Calculations on a Ta atom (bonded to 6 N at 2.12 to 2.41 Å; 2.0 Å into the electrode from the electrode's outer plane) in a stack of amorphous HfO2 between TaN(001) electrodes with PBEsol ΔSCF on r2SCAN geometries (remark: atoms' shifts narrowly missed their lab check; one small model of the interface) yield a difference of the Ta 4f binding energy from that of gaseous TaF5 (the solid's counted from the Fermi level, and the gas's from the vacuum level) of -11.60 eV, a core-level Ta 4f binding-energy shift (relative to the mean line inside the electrode) of -0.27 eV, an initial-state part of the Ta 4f shift (relative to the mean line inside the electrode) of -0.36 eV and a final-state (screening) part of the Ta 4f shift (relative to the mean line inside the electrode) of 0.09 eV.